Sb2Te3 in Pnma by r2SCAN+D4 -> net spin moment 0.00 μ_B/atom